First-principles data

Q: What does PET-OMat-S (machine-learned potential) give for tantalum germanide (Ta5Ge3) (I4/mcm, tetragonal) (+1% uniaxial strain along [110])?
A: The volume per atom is 16.9 Å³/atom.